First-principles data

Formula  System  Theory  Remark  Activation energy of the defect's diffusivity (charge +2, 100 to 400 °C) [eV]  Log10 of the diffusivity's Arrhenius prefactor in cm²/s (charge +2, 100 to 400 °C)
V_O in amorphous In-Zn-O (In:Zn = 1:3 at. ratio)  realization no. 2 of the 153-atom cell  DD-PBE0 + transition-state theory with r2SCAN prefactors  a learned potential made the glass; not checked against measurements  1.49  -0.5